DFT results

CaPdPtGa<sub>5</sub> [Imm2]; DFT (r2SCAN); shear modulus of elasticity: 35.4 GPa; modulus of elasticity in tension: 93.9 GPa; Poisson ratio: 0.33; theoretical density: 7.92 g/cm^3; incompressibility K: 88.5 GPa; universal anisotropy index A^U: 0.26
LaYCo<sub>2</sub>Sn<sub>2</sub>C [Cm]; DFT (r2SCAN); shear modulus of elasticity: 40.9 GPa; modulus of elasticity in tension: 107 GPa; Poisson ratio: 0.31; theoretical density: 7.18 g/cm^3; incompressibility K: 92.9 GPa; universal anisotropy index A^U: 0.33
CaRu<sub>2</sub>SiAs [I4mm]; DFT (r2SCAN); shear modulus of elasticity: 70.9 GPa; modulus of elasticity in tension: 178 GPa; Poisson ratio: 0.25; theoretical density: 6.62 g/cm^3; incompressibility K: 116 GPa; universal anisotropy index A^U: 0.46
TiMn<sub>3</sub>Pt<sub>12</sub> [P4/mmm]; DFT (r2SCAN); shear modulus of elasticity: 96.7 GPa; modulus of elasticity in tension: 255 GPa; Poisson ratio: 0.32; theoretical density: 17.7 g/cm^3; incompressibility K: 234 GPa; universal anisotropy index A^U: 0.33
MnTi2NbO8 [Cmmm]; r2SCAN+U; shear modulus of elasticity: 93.2 GPa; modulus of elasticity in tension: 243 GPa; Poisson ratio: 0.30; theoretical density: 4.74 g/cm^3; incompressibility K: 202 GPa; universal anisotropy index A^U: 2.0
Th<sub>2</sub>SbON [I-4m2]; DFT (r2SCAN); shear modulus of elasticity: 48.4 GPa; modulus of elasticity in tension: 126 GPa; Poisson ratio: 0.30; theoretical density: 9.65 g/cm^3; incompressibility K: 103 GPa; universal anisotropy index A^U: 1.4 [measured: Th2SbON ((Na0.25Bi0.75)2O2Cl type, I4/mmm): density 9.76 g/cm³ (oxygen saturated, X-ray density)]
Sr<sub>2</sub>Pd<sub>7</sub>ZnP<sub>3</sub> [I-4m2]; DFT (r2SCAN); shear modulus of elasticity: 44.1 GPa; modulus of elasticity in tension: 118 GPa; Poisson ratio: 0.34; theoretical density: 7.88 g/cm^3; incompressibility K: 120 GPa; universal anisotropy index A^U: 0.35
ErNi4As2 [P42/mnm]; DFT (r2SCAN); shear modulus of elasticity: 69.6 GPa; modulus of elasticity in tension: 183 GPa; Poisson ratio: 0.31; theoretical density: 9.57 g/cm^3; incompressibility K: 164 GPa; universal anisotropy index A^U: 0.21